First-principles data

Calculations on the 121Sb Mössbauer effect in C4H20I8N2O4Sb2 (#14) with r2SCAN+rVV10 yield a δIS (Sb, rel. to InSb) of -8.10 mm/s, a quadrupole coupling eQV_zz at the Sb site of 2.32 mm/s, a Vzz(Sb) of -5.30 ×10²¹ V/m² and a (Vxx − Vyy)/Vzz at the Sb site of 0.41. With r²SCAN, we obtain for the 121Sb Mössbauer effect in LaO8Rb3Sb2 (#164) a δIS (Sb, rel. to InSb) of 6.19 mm/s, a quadrupole coupling eQV_zz at the Sb site of 5.69 mm/s, a Vzz(Sb) of -13.0 ×10²¹ V/m² and a (Vxx − Vyy)/Vzz at the Sb site of 0.00. With r²SCAN, we obtain for the 121Sb Mössbauer effect in MnS2Sb (#166) a δIS (Sb, rel. to InSb) of -5.31 mm/s, a quadrupole coupling eQV_zz at the Sb site of -10.27 mm/s, a Vzz(Sb) of 23.4 ×10²¹ V/m² and a (Vxx − Vyy)/Vzz at the Sb site of 0.00. With r²SCAN, we obtain for the 121Sb Mössbauer spectrum of LaNiPdSbAs (P4/nmm) a δIS (Sb, rel. to InSb) of 1.82 mm/s, a quadrupole coupling eQV_zz at the Sb site of -1.32 mm/s, a Vzz(Sb) of 3.00 ×10²¹ V/m² and a (Vxx − Vyy)/Vzz at the Sb site of 0.00. Calculations on the 121Sb Mössbauer spectrum of LiAc2SbS6 (P21/c) with r²SCAN yield a δIS (Sb, rel. to InSb) of 2.89 mm/s, a quadrupole coupling eQV_zz at the Sb site of -2.34 mm/s, a Vzz(Sb) of 5.33 ×10²¹ V/m² and a (Vxx − Vyy)/Vzz at the Sb site of 0.13. With r²SCAN, we obtain for the 121Sb Mössbauer effect in CSbSc3 (#63) a δIS (Sb, rel. to InSb) of 1.15 mm/s, a quadrupole coupling eQV_zz at the Sb site of -6.14 mm/s, a Vzz(Sb) of 14.0 ×10²¹ V/m² and a (Vxx − Vyy)/Vzz at the Sb site of 0.49. Calculations on the 121Sb Mössbauer effect in Ba2Ge3Pt4Sb (#115) with r²SCAN yield a δIS (Sb, rel. to InSb) of 0.54 mm/s, a quadrupole coupling eQV_zz at the Sb site of 7.56 mm/s, a Vzz(Sb) of -17.2 ×10²¹ V/m² and a (Vxx − Vyy)/Vzz at the Sb site of 0.00. With r²SCAN, we obtain for the 121Sb Mössbauer spectrum of Na3Mn2SbO6 (C2/m) a δIS (Sb, rel. to InSb) of 7.36 mm/s, a quadrupole coupling eQV_zz at the Sb site of 0.69 mm/s, a Vzz(Sb) of -1.58 ×10²¹ V/m² and a (Vxx − Vyy)/Vzz at the Sb site of 0.96. Calculations on the 121Sb Mössbauer effect in KPbSb (#186) with r2SCAN+rVV10 yield a δIS (Sb, rel. to InSb) of -0.37 mm/s, a quadrupole coupling eQV_zz at the Sb site of 5.52 mm/s, a Vzz(Sb) of -12.6 ×10²¹ V/m² and a (Vxx − Vyy)/Vzz at the Sb site of 0.00. Calculations on the 121Sb Mössbauer effect in S3SbSr (#12) with r2SCAN+rVV10 yield a δIS (Sb, rel. to InSb) of -6.62 mm/s, a quadrupole coupling eQV_zz at the Sb site of 8.36 mm/s, a Vzz(Sb) of -19.1 ×10²¹ V/m² and a (Vxx − Vyy)/Vzz at the Sb site of 0.43. With r2SCAN+rVV10, we obtain for the 121Sb Mössbauer effect in Cl6RbSb (#15) a δIS (Sb, rel. to InSb) of 4.68 mm/s, a quadrupole coupling eQV_zz at the Sb site of -0.57 mm/s, a Vzz(Sb) of 1.30 ×10²¹ V/m² and a (Vxx − Vyy)/Vzz at the Sb site of 0.75. Calculations on the 121Sb Mössbauer effect in Au2GaSb (#160) with r²SCAN yield a δIS (Sb, rel. to InSb) of -2.33 mm/s, a quadrupole coupling eQV_zz at the Sb site of 0.93 mm/s, a Vzz(Sb) of -2.12 ×10²¹ V/m² and a (Vxx − Vyy)/Vzz at the Sb site of 0.00. With r²SCAN, we obtain for the 121Sb Mössbauer effect in NiRh2Sb (#59) a δIS (Sb, rel. to InSb) of 3.38 mm/s, a quadrupole coupling eQV_zz at the Sb site of -1.38 mm/s, a Vzz(Sb) of 3.14 ×10²¹ V/m² and a (Vxx − Vyy)/Vzz at the Sb site of 0.39. With r²SCAN, we obtain for the 121Sb Mössbauer spectrum of Pd5SbP (P4/mmm) a δIS (Sb, rel. to InSb) of 0.83 mm/s, a quadrupole coupling eQV_zz at the Sb site of -2.27 mm/s, a Vzz(Sb) of 5.18 ×10²¹ V/m² and a (Vxx − Vyy)/Vzz at the Sb site of 0.00. Calculations on the 121Sb Mössbauer effect in AsSbSe3 (#62) with r2SCAN+rVV10 yield a δIS (Sb, rel. to InSb) of -5.79 mm/s, a quadrupole coupling eQV_zz at the Sb site of 7.81 mm/s, a Vzz(Sb) of -17.8 ×10²¹ V/m² and a (Vxx − Vyy)/Vzz at the Sb site of 0.19. With r²SCAN, we obtain for the 121Sb Mössbauer spectrum of Ca4SnSb (P4/mmm) a δIS (Sb, rel. to InSb) of 1.77 mm/s, a quadrupole coupling eQV_zz at the Sb site of 0.46 mm/s, a Vzz(Sb) of -1.04 ×10²¹ V/m² and a (Vxx − Vyy)/Vzz at the Sb site of 0.00.